Computed values

When CsKRb2Li4Te4 [#107] (+1.5% biaxial strain in the (001) plane) is calculated with r2SCAN, the theoretical E_gap is 2.86 eV. We ran HSE06 on NbRu [Pmmn] and found that its theoretical E_gap is 0.00 eV.